First-principles data

r2SCAN+rVV10 predicts that the (11-20) surface of hexagonal (P-3m1) La2O3 (chemical potential of water -1.5 eV, referenced to the energy of a free H2O molecule at 0 K, lowest-energy termination identified) (remark: this method missed its lab check) has a surface energy of 1.14 J/m².

PBEsol on HSE06 geometries gives the complex formed by a Be-for-Si substitution and a Ti-for-Si substitution (Be_Si–Ti_Si) in 4H-silicon carbide (4H polytype, charge 0, spin 1, on the hexagonal site of Si and the quasi-cubic site of Si, about Cs symmetry, nucleus: Ti with 4 C at 1.99 to 2.06 Å, part of the defect, 4.33 Å from the atom with the most spin) (remark: transition-metal guests' couplings missed their lab check; the orbital term is left out, and may be large) an axial ⁴⁷Ti hyperfine coupling b (A∥ = a + 2b) of -1.52 MHz.

ωB97M-V/SMD//B3LYP-D4 gives INT3, cleavage of Si-O by the F⁻ ion in water, cluster SiF3-OSiH3 (model of SiO2) (1 further explicit water, etchant at 1 mol/L, associative path; at this point: adduct) a Si-O Wiberg bond order (bond to the leaving group) of 0.29, an intrinsic atomic orbital charge on the central Si of 1.98 e and an intrinsic atomic orbital charge on the leaving O of -0.81 e.

ωB97X-D3(BJ) predicts that the gas-phase oxidative addition CuCp + CH3CH2I → Cu(C2H5)CpI has a Hirshfeld charge on the Cu in the first reactant of 0.42 e, a C-I distance (reacting bond in the second reactant) of 2.13 Å, a C-I Mayer bond order (reacting bond in the second reactant) of 1.03 and a Hirshfeld charge on the C at the reaction site in the second reactant of -0.08 e.

rev-vdW-DF2 predicts that Si2H6* dissociation to 2 SiH3* on NiSi(111) (mixed Ni/Si termination) with a PF3 coverage of 2.6 nm⁻² (simulation cell of 1.16 nm² in the surface plane) (remark: not checked against measurements) has a reaction energy (each species adsorbed separately) of -1.52 eV.

HSE06-D3(BJ)//r2SCAN+rVV10 predicts that the reaction O-H* + (O)2Ti(OiPr)2* → (O)3Ti(OiPr)* + iPrOH (later ligand exchange; following O-H* + Ti(OiPr)4 → O-Ti(OiPr)3* + iPrOH and then O-H* + O-Ti(OiPr)3* → (O)2Ti(OiPr)2* + iPrOH; the grafted Ti is bonded to two O of the surface) on hydroxylated anatase TiO2(001), with 4.7 terminal OH per nm² (1.28 nm² cell) (remark: r2SCAN+rVV10 missed its lab check on barriers; may be largely strain) has an activation barrier (largest rise from a minimum to a saddle) of 0.55 eV and a reverse barrier (largest rise from a minimum to a saddle) of 0.13 eV.

RPBE predicts that diffusion of the interstitial O along the (113) twin boundary in C54 TiSi2 (with a the shortest axis and c the longest) (remark: not checked against measurements) has a migration barrier (along [1-10]) of 1.62 eV, a migration barrier (in the plane, perpendicular to [1-10]) of 1.62 eV, a migration barrier in the easiest direction minus the bulk's of 1.27 eV and a migration barrier in the easiest direction minus the bulk's, plus the segregation energy of -0.69 eV.

detailed balance with unit sticking on optB88-vdW//rev-vdW-DF2 predicts that Al(N(CH3)2)2(N,N'-dimethylacetamidinate) adsorbed on NiAl(110) with mixed Al–Ni termination (Me-amd: N,N'-dimethylacetamidinate) (remark: the same calculation in rev-vdW-DF2 missed its lab check on binding energies) has a log10 of the desorption rate constant in s⁻¹ (200 °C) of -1.6 and a log10 of the desorption rate constant in s⁻¹ (300 °C) of 2.8.

ωB97M-V//ωB97X-D3(BJ) predicts that the gas-phase protolysis Ir(Me-amd)(CO)2 + CH3OH → Ir(CH3O)(CO)2 + HMe-amd (HMe-amd: N,N'-dimethylacetamidine, Me-amd: N,N'-dimethylacetamidinate) (remark: this method missed its lab check on transition metals' reaction enthalpies) has a reaction enthalpy at 298 K of 128.9 kJ/mol, a Gibbs energy of reaction at 100 °C and 1 bar of 118.7 kJ/mol, a Gibbs energy of reaction at 200 °C and 1 bar of 115.0 kJ/mol, a Gibbs energy of reaction at 300 °C and 1 bar of 111.2 kJ/mol and a Gibbs energy of reaction at 400 °C and 1 bar of 107.2 kJ/mol.

PBEsol ΔSCF on r2SCAN+rVV10 geometries predicts that a surface Hf atom (bonded to 6 O, and to O of the adsorbate; 1.6 Å below the adsorbate-free surface's top heavy atom) beside the adsorbed product of the step O-Sn(NMe2)3* + H2O → O-Sn(NMe2)2(OH)* + HNMe2 (earlier: Sn(NMe2)4 binds at O-H and loses NMe2 as HNMe2) on hydroxyl-covered monoclinic HfO2(-111) with OH densities of 2.3 nm⁻² (terminal) and 2.3 nm⁻² (bridging) (surface coverage 0.76 nm⁻²) (remark: its lab check passed, but had no case like this; the product may have lower forms; less sure for a transition metal in a compound) has a core-level Hf 4f7/2 binding-energy shift (relative to the substrate's own line) of 0.17 eV.

B3LYP-D4/C-PCM gives the third intermediate in the aqueous cleavage of the Si-N bond of SiF3-N(SiH3)2 (a cluster model of silicon nitride) by HF (6 further explicit waters, etchant at 1 mol/L, associative path; at this point: adduct) a Si-N distance (bond to the leaving group) of 1.993 Å, a Si-O distance (new bond) of 1.822 Å and an angle between the new bond and the bond to the leaving group of 87 degrees.

HISS predicts that an O vacancy near the SiO2/Si0.75Ge0.25(001) interface, with Si0.75Ge0.25 strained to Si (0.9 Å into the Si0.75Ge0.25 from interface 1, total charge 0, reaction: among the atoms of Si-Si + NH3, a step that breaks N-H and forms Si-H) (remark: one path at one site in one model; not checked against measurements) has a reaction energy (final less initial state) of -0.55 eV.

DFT-r2SCAN predicts that Ru substituting for Cu at the (211) twin boundary in θ-CuAl2 (substituting on the most compressed Cu site, one solute atom per 0.74 nm²) (remark: not checked against measurements) has a segregation energy from a substitutional site in bulk CuAl2 (negative if bound) of 0.18 eV.

RPBE//r2SCAN+rVV10 gives the reaction Ga(Me2amd)3* → Ga vacancy + Ga(Me2amd)3(g) (Me2amd = N,N'-dimethylacetamidinate) at a top Ga atom (originally bonded to 5 F) on amorphous GaF3 (lateral cell area of 1.39 nm²) (remark: not checked against measurements; a state may be metastable; crowded by its periodic images; one site of one small amorphous model) a desorption energy of the etch product of 1.02 eV.

r2SCAN ΔSCF on r2SCAN+rVV10 geometries predicts that a C atom (in C3H8O3V; bonded to H, O and 2 C) of the adsorbed product of the step O-VO(OiPr)2* + H2O → O-VO(OH)(OiPr)* + iPrOH (earlier: VO(OiPr)3 binds at O-H and loses OiPr as iPrOH) on (101)-oriented α-cristobalite SiO2 with a single-silanol surface concentration of 4.9 × 10¹⁴ cm⁻² (surface coverage 0.61 nm⁻²) (remark: its lab check passed, but had no case like this; the product may have lower forms) has a core-level C 1s binding energy (from the vacuum level of the adsorbate-free surface, calibrated to one measured line) of 292.18 eV.

optB88-vdW//rev-vdW-DF2 predicts that PH2 surface species on a Ni2Al3(10-11) slab with aluminum termination (remark: the same calculation in rev-vdW-DF2 missed its lab check) has a formation energy (against PH3(g) and H2(g)) of -1.46 eV.

PBE0-D3(BJ)//ωB97X-D3(BJ) predicts that the gas-phase protolysis Co(EtCp)2 + HCl → Co(EtCp)Cl + EtCpH (EtCpH: 1-ethylcyclopentadiene) (remark: the same calculation in ωB97M-V missed its lab check on transition metals' reaction enthalpies) has a reaction enthalpy at 298 K of -2.7 kJ/mol.

r2SCAN+rVV10 gives the band of the O-H stretch of hydrogen-bonded OH bonded to Ga and In (the higher in wavenumber of 2 such; one mode per cell) at the reacting site before the step O-H* + O-SiH2(NEt2)* → (O)2SiH2* + HNEt2 (earlier: SiH2(NEt2)2 binds at O-H and loses NEt2 as HNEt2) on amorphous InGaZnO4 with a surface OH density of 6.9 nm⁻² (lateral cell size 1.2 nm²) (remark: such values missed their lab check in r2SCAN+rVV10; one small patch, and a learned potential made the glass) a harmonic wavenumber of 3412 cm-1 and a harmonic wavenumber with D in place of H of 2489 cm-1.

optB88-vdW//rev-vdW-DF2 gives the reaction Ir(EtCp)(cod)* + H* → Ir(cod)* + EtCpH* on Ir(100) (EtCpH: 1-ethylcyclopentadiene, cod: 1,5-cyclooctadiene) (remark: the same calculation in rev-vdW-DF2 missed its lab check; the path may rise further; only an estimate, as no saddle converged) an activation barrier from the separately adsorbed reactants of 0.45 eV.

HSE06-D3(BJ)//r2SCAN+rVV10 predicts that the reaction Zr(tfac)* + F* + Htfac(g) → Zr(tfac)2* + HF(g) (tfac = trifluoroacetylacetonate) at a top Zr atom (originally bonded to 6 F) on β-ZrF4(100) (1.54 nm² cell) (remark: not checked against measurements; a state may be metastable; crowded by its periodic images) has a reaction energy of the ligand's uptake of -0.04 eV.

DFT-PBEsol gives the band of the scissor of NH2 bonded to Hf and Si (mixed with the scissor of NH2 bonded to Si; one mode per cell) at the reacting site after the step N-H* + Hf(NMe2)4 → N-Hf(NMe2)3* + HNMe2 on β-Si3N4(10-10) with 4.5 NH2 and 4.5 NH per nm² (1.3 nm² cell) (remark: not checked against measurements; the product may have lower forms; rough, from few k-points) an infrared intensity (per cell, summed over both in-plane directions) of 34 km/mol.

B3LYP-D4/C-PCM predicts that the intermediate state in Si-O bond cleavage by H3PO4(aq) in SiO2 modeled as the cluster Si(OH)3-OSi(OH)3 (4 further explicit waters, etchant at 1 mol/L, associative path; at this point: adduct) has a Si-O distance (bond to the leaving group) of 1.642 Å.

LAK on r2SCAN geometries gives an O atom (bonded to 1 In and 2 Ga; 2.88 Å from the defect) at an O vacancy holding one H (charge -1; as H on metal; the missing O was bonded to 1 In, 1 Ga and 1 Zn; nearest metals In at 1.8 Å, Zn at 2.1 Å, Ga at 2.3 Å, In at 3.2 Å and In at 3.3 Å) in non-crystalline In–Ga–Zn oxide with [In]:[Ga]:[Zn] = 2:3:1 (remark: such values missed their lab check; a learned potential made the glass; it may ionize in a larger cell; metals trap two of the electrons, and in HSE06 such forms are almost never as stable as charge +1; includes a lasting rearrangement of the glass) a quadrupole coupling C_Q of ¹⁷O of 3.41 MHz.

LAK on r2SCAN geometries gives In2O3 (Ia-3) with Se on 1.04% of the O sites (4.8×10²⁰ cm⁻³) (periodic array of neutral dopants, at the undoped r2SCAN lattice, no spin-orbit coupling) (remark: the same calculation in HSE06 missed its lab check; other states lie between the host-like edges) a calculated change in the band gap on doping (between the host-like band edges) of 0.057 eV.

BEEF-vdW on rev-vdW-DF2 geometries predicts that an ordered monolayer of the carboxylic acid C11H5F17O2 (R-COOH → RCOO* + H*, R = 1H,1H,2H,2H-perfluorodecyl, H* on a surface anion) on bare MgO(100) (3.25 molecules per nm², 2 per cell) (remark: this kind of calculation missed its lab check; such changes were mostly too negative) has a change in work function on coating (the step in the vacuum level, with no band bending) of 2.52 eV.

DFT-r2SCAN predicts that an extra Pd atom in hydrogenated amorphous silicon nitride (SiN:H) with 20% H (charge 0, mean over cells) (remark: not checked against measurements; the glass is a bond-switching model; the guest binds to a flaw of the glass in some cells) has a barrier to migrate 10 Å from its lowest site of 1.45 eV.

HSE06 on r2SCAN geometries gives interstitial oxygen at the 30° Shockley partial with an antimony core in gallium antimonide in F-43m, #216 (Burgers vector 1/6⟨112⟩, line along ⟨110⟩, glide plane (111), core structure: glide set, with its core atoms paired along the line, one defect per 17.3 Å of line) (remark: the same calculation in r2SCAN missed its lab check in Si; an electronic state is unsure) a binding energy to the dislocation (positive if they attract, charge 0) of 0.61 eV.

HSE06 ΔSCF on r2SCAN geometries gives amorphous indium-gallium oxide (3:1 In:Ga) (quenched, defect-free, sample ID 8) (remark: such values missed their lab check; a learned potential made the glass) a change in the mean binding-energy difference O 1s less In 3d (relative to crystalline In2O3) of -0.05 eV and a change in the mean binding-energy difference O 1s less Ga 2p (relative to crystalline β-Ga2O3) of -0.47 eV.

r2SCAN with HSE06 band edges gives an interstitial Ar atom (Ar_i) in disilicon dinitride oxide in Cmc21, #36 (remark: the carriers may be the host's own; a lower state may be missing; a further charge may be stable) an only stable charge of 0.00 e.

DFT-r2SCAN predicts that an O atom (bonded to 2 In and 2 Ga; 3.73 Å from the defect) at interstitial H (charge -1; as H on metal; nearest metals Ga at 1.7 Å, Ga at 1.8 Å, Ga at 2.6 Å, Zn at 2.7 Å and In at 3.1 Å) in non-crystalline In–Ga–Zn oxide with [In]:[Ga]:[Zn] = 1:4:1 (remark: such values missed their lab check; a learned potential made the glass; usually not the lowest form at this charge) has a quadrupole coupling C_Q of ¹⁷O of -2.81 MHz and a field-gradient asymmetry η of 0.76.

RPBE gives In on Si's site near Si on Co's site in cobalt disilicide in Fm-3m, #225 (remark: not checked against measurements) a formation energy relative to that of In on Co's site of -0.38 eV.

DFT-r2SCAN predicts that phosphorus at the Σ5 (210)[001] symmetric tilt grain boundary in bcc tungsten (areal solute density 1/0.90 nm⁻²) (remark: only its sign was checked against measurements; may depend strongly on the coverage) has a Rice-Wang change in the work of separation per solute atom (negative if embrittling) (solute left where the cleavage finds it) of -0.98 eV and a change in the work of separation per area (solute left where the cleavage finds it) of -0.17 J/m².